chalcopyrite CuBSe₂ (uniaxially strained by +3% along [110]) was studied in MS-PBEl, where its total energy per atom referenced to zero strain equals 5.366 meV/atom and its uniaxial stress σ (positive in tension) equals 3.706 GPa.

Within TM, Zr₂Se [No. 194] is found to have a density of states within about 0.2 eV of the Fermi energy of 0.531 states/eV per atom.

Within HSE06, Pb₄SnSe₂Te₃ [No. 160] (biaxial ε_∥ = -3%, (0001) plane) (remark: doubtful: the gap is so narrow that the bands may be crossed or inverted) is found to have a computed lowest direct bandgap of 0.628 eV.

Within HSE06, BaLaI5 [C2/c] is found to have a computed E_gap of 3.26 eV.